First-principles data

## NiFeGaO4 (Imma)
r²SCAN+U results
avg. on-site spring constant k of Ni: 245 N/m
avg. on-site spring constant k of Fe: 304 N/m
avg. on-site spring constant k of Ga: 266 N/m
avg. on-site spring constant k of O: 219 N/m

## C10H16Li4N2O10 (P-1, No. 2), p-type conduction
HSE06 with spin–orbit coupling results
remark: The holes are so heavy that they may hop rather than move in bands, which the calculation assumes
Seebeck coefficient at room temperature and a carrier concentration of 1e+18 cm⁻³: 740 μV/K
Seebeck coefficient at room temperature and a carrier concentration of 1e+19 cm⁻³: 542 μV/K
Seebeck coefficient at room temperature and a carrier concentration of 1e+20 cm⁻³: 343 μV/K
Seebeck coefficient at room temperature and a carrier concentration of 1e+21 cm⁻³: 139 μV/K

## YSbS3 (P21/m, No. 11)
r²SCAN with spin–orbit coupling results
remark: The undoped crystal's own electrons and holes change the coefficient by 10 μV/K or more up to 10¹⁸ per cm³ at 900 K, and the second set's often at heavier doping and lower temperature too. Those values hang on the gap, and on giving electrons and holes the same relaxation time. r2SCAN usually makes a gap too narrow. HSE06 gives these bands a gap of 1.36 eV
intrinsic charge-carrier density (n_i, 600 K): 8e+15 cm⁻³
intrinsic charge-carrier density (n_i, 900 K): 3.8e+17 cm⁻³

## RbGaCr2O8 (C2/m, No. 12)
r2SCAN results
optical permittivity ε_opt: 3.23
ionic dielectric constant: 4.20
optical index n: 1.80
optical anisotropy Δn: 0.148
electronic zero-frequency reflectivity R(0): 0.081
electronic polarizability α_e: 19.0 Å³ per formula unit

## NiCu2Zn (P4/mmm, No. 123)
r2SCAN results
resistivity ρ_a at room temperature: 3.3 μΩ-cm
c-axis resistivity at room temperature: 7.3 μΩ-cm

## Sr3AgSbO6 (R-3c, No. 167), conduction electrons
r²SCAN with spin–orbit coupling results
Seebeck coefficient at 900 K and a carrier concentration of 1e+18 cm⁻³: -516 μV/K
Seebeck coefficient at 900 K and a carrier concentration of 1e+19 cm⁻³: -320 μV/K
Seebeck coefficient at 900 K and a carrier concentration of 1e+20 cm⁻³: -142 μV/K

## Au4SnP10 (R3m, No. 160), p-type conduction
r²SCAN with spin–orbit coupling results
remark: The undoped crystal's own electrons and holes change the coefficient by 10 μV/K or more up to 10²⁰ per cm³ at 300 K, up to 10²⁰ at 600 K and up to 10²¹ at 900 K, and the second set's often at heavier doping and lower temperature too. Those values, of which some even have their sign reversed, hang on the overlap, and on giving electrons and holes the same relaxation time. r2SCAN can close a real gap. HSE06 gives these bands no gap
max. power factor/τ (T = 300 K): 4.3 ×10¹⁰ W/(m K² s)
max. power factor/τ (T = 600 K): 9.0 ×10¹⁰ W/(m K² s)
max. power factor/τ (T = 900 K): 13 ×10¹⁰ W/(m K² s)

## CdGa4P4S (R3m)
HSE06 results
optical permittivity ε_opt: 8.17
optical index n: 2.86
optical anisotropy Δn: 0.008
electronic zero-frequency reflectivity R(0): 0.232
electronic polarizability α_e: 35.5 Å³ per formula unit

## open-framework elemental silicon (Si24), 300 K
r2SCAN results
grain-interior phonon thermal conductivity parallel to a at 100 nm grain size: 33 W/m·K
b-axis lattice thermal conductivity of a single 100 nm grain: 21 W/m·K
single-grain lattice thermal conductivity κ_l (c axis, 100 nm grain): 9.6 W/m·K

## La2SiO5 (P21/c)
HSE06 results
optical permittivity ε_opt: 3.42
optical index n: 1.85
optical anisotropy Δn: 0.033
electronic zero-frequency reflectivity R(0): 0.089
electronic polarizability α_e: 12.6 Å³ per formula unit
measured: refractive index = 1.855 (at 589 nm, middle principal value)

## CaBi2O4 (Imma, No. 74)
r²SCAN with spin–orbit coupling results
intrinsic charge-carrier density (n_i, 900 K): 3.4e+16 cm⁻³

## MnTi3V2(PO4)6 (R3, No. 146)
r²SCAN+U and HSE06 results
frequency of the highest polar LO mode: 1287 cm-1

## aluminium monoxycarbide (Al2CO) (P-4m2, No. 115), 300 K
r2SCAN results
grain-interior phonon thermal conductivity parallel to a at 100 nm grain size: 35 W/m·K
b-axis lattice thermal conductivity of a single 100 nm grain: 35 W/m·K
single-grain lattice thermal conductivity κ_l (c axis, 100 nm grain): 24 W/m·K

## Cu2InF6 (Pnnm)
r2SCAN results
rms displacement of F along the a axis at 298 K: 0.149 Å
rms displacement of F along the b axis at 298 K: 0.129 Å
F c-axis RMS displacement at 298 K: 0.133 Å

## La3SbO4Cl4 (Pmm2, No. 25)
r2SCAN results
specific heat capacity at constant volume c_V (T = 298 K): 0.357 J/g·K

## Sr2MgSbAs (Cmc21, No. 36), conduction electrons
HSE06 with spin–orbit coupling results
Seebeck coefficient at 600 K and a carrier concentration of 1e+18 cm⁻³: -509 μV/K
Seebeck coefficient at 600 K and a carrier concentration of 1e+19 cm⁻³: -314 μV/K
Seebeck coefficient at 600 K and a carrier concentration of 1e+20 cm⁻³: -142 μV/K
Seebeck coefficient at 600 K and a carrier concentration of 1e+21 cm⁻³: -58 μV/K

## diantimony triselenide (Sb2Se3) (R-3c, No. 167), p-type conduction
r²SCAN with spin–orbit coupling results
remark: The undoped crystal's own electrons and holes change the coefficient by 10 μV/K or more up to 10¹⁸ per cm³ at 300 K, up to 10¹⁹ at 600 K and up to 10²⁰ at 900 K, and the second set's often at heavier doping and lower temperature too. Those values, of which some even have their sign reversed, hang on the gap, and on giving electrons and holes the same relaxation time. r2SCAN usually makes a gap too narrow. HSE06 gives these bands a gap of 0.30 eV
max. power factor/τ (T = 300 K): 3.9 ×10¹⁰ W/(m K² s)
max. power factor/τ (T = 600 K): 7.5 ×10¹⁰ W/(m K² s)
max. power factor/τ (T = 900 K): 9.7 ×10¹⁰ W/(m K² s)

## Cu2MoO4 (Fddd, No. 70)
r²SCAN with spin–orbit coupling results
intrinsic S at T = 900 K (DOS scattering model): 786 μV/K

## Ca2ZnSbN (P4/mmm, No. 123), conduction electrons
HSE06 with spin–orbit coupling results
Seebeck coefficient at 600 K and a carrier concentration of 1e+18 cm⁻³: 25 μV/K
Seebeck coefficient at 600 K and a carrier concentration of 1e+19 cm⁻³: 24 μV/K
Seebeck coefficient at 600 K and a carrier concentration of 1e+20 cm⁻³: 18 μV/K
Seebeck coefficient at 600 K and a carrier concentration of 1e+21 cm⁻³: -38 μV/K

## CaGe4O9 (C2)
r2SCAN results
elastic stiffness C46: -15.9 GPa

## Ca4SbPO (I4mm, No. 107)
r2SCAN results
elastic stiffness C11: 120 GPa
elastic stiffness C12: 29.8 GPa
elastic stiffness C13: 27.6 GPa
elastic stiffness C33: 95.8 GPa
elastic stiffness C44: 37.1 GPa
elastic stiffness C66: 43.6 GPa

## Co2MnGe (Fm-3m)
r2SCAN results
one-dimensional rms displacement of Co atoms at 0 K: 0.038 Å
one-dimensional rms displacement of Mn atoms at 0 K: 0.038 Å
one-dimensional rms displacement of Ge atoms at 0 K: 0.036 Å

## Be2Ge2AsP3 (C2)
r2SCAN results
electron–LO-phonon coupling constant α_e: 0.117
conduction-band polaron binding energy: 5.4 meV
hole Fröhlich coupling constant: 0.116
E_b (hole polaron): 5.4 meV
average longitudinal optical (LO) phonon energy: 46 meV

## BaSrMgAs2 (Cmc21, No. 36)
r²SCAN+rVV10 and r²SCAN results
hole Fröhlich coupling constant: 1.18
E_b (hole polaron): 29 meV
hole effective mass including the polaron correction: 0.71 m₀
average longitudinal optical (LO) phonon energy: 24 meV

## YTe3 (Cmcm)
PBEsol with spin–orbit coupling results
ħΩ_p: 5.7 eV
root-mean-square Fermi velocity: 1.20 ×10⁶ m/s
N_↑(E_F) + N_↓(E_F): 0.25 per eV per atom
EPC constant λ: 0.35
electron–phonon transport coupling constant λ_tr: 0.50
λ_tr-weighted median phonon energy: 13 meV

## alpha-niobium hemicarbide (Pnma, No. 62)
r²SCAN with spin–orbit coupling results
remark: The undoped crystal's own electrons and holes change the coefficient by 10 μV/K or more up to 10²¹ per cm³ at 300 K, up to 10²¹ at 600 K and up to 10²¹ at 900 K, and the second set's often at heavier doping and lower temperature too. Those values, of which some even have their sign reversed, hang on the overlap, and on giving electrons and holes the same relaxation time. r2SCAN can close a real gap
undoped a-axis Seebeck coefficient at room temperature: -30 μV/K
undoped a-axis Seebeck coefficient at 600 K: -52 μV/K
undoped a-axis Seebeck coefficient at 900 K: -62 μV/K
thermoelectric power of the undoped crystal parallel to the b axis at room temperature: -28 μV/K
thermoelectric power of the undoped crystal parallel to the b axis at 600 K: -35 μV/K
thermoelectric power of the undoped crystal parallel to the b axis at 900 K: -34 μV/K

## Li8CeO6 (R-3)
r2SCAN results
lithium phonon band centre: 422 cm-1
cerium phonon band centre: 168 cm-1
oxygen phonon band centre: 361 cm-1

## ZnBeTe2 (Cm, No. 8)
r2SCAN results
Kurtz–Perry effective second-harmonic generation coefficient d_KP: 20.9 pm/V
max. d_SHG (all polarizations parallel): 30.4 pm/V
nonlinear optical Miller delta δ_M: 0.081 pm/V

## Mg2MnN2 (C2/m), at 600 K
r2SCAN results
median heat-carrier MFP: 26 nm
median heat-carrier speed: 4.4 km/s
median lifetime of the phonons responsible for heat conduction: 5.4 ps

## monoclinic tantalum trisulphide (P21/m, No. 11), 300 K
r²SCAN+rVV10 results
remark: metallic, and in good metals electrons carry most of the heat; the lattice part leaves out scattering by electrons, so may be too high
lattice thermal conductivity along the a axis: 1.7 W/m·K
LTC along the b-axis: 16 W/m·K
c-axis phonon thermal conductivity k_ph: 2.9 W/m·K

## ThRhSb (F-43m, No. 216), 300 K
r²SCAN+rVV10 results
third- to second-order force ratio F_3/F_2 in percent at classical thermal displacements: 14
percentage contribution of four-phonon processes to the scattering of heat-carrying phonons: 12
Wigner coherence term as a percentage of total κ_L: 2

## MnTi(BO3)2 (R-3, No. 148), 600 K
r²SCAN+U results
lattice component of thermal conductivity (κ_l): 4.8 W/m·K
κ_L (isotopically pure): 4.8 W/m·K
lattice contribution to the thermal conductivity with 100 nm grains: 4.0 W/m·K
thermal diffusivity α (lattice only): 1.3 mm²/s
C_V per unit volume: 3.67 MJ/(m³ K)
heat-capacity-weighted anharmonic phonon linewidth as a percentage of frequency: 2.9